At the DFT (r2SCAN) level, a film of La$_{3}$Ti on amorphous HfSiO$_{4}$ (remark: a learned potential made the glass; this method failed a lab check: effective work function on HfO₂) shows an effective work function of 3.655 eV.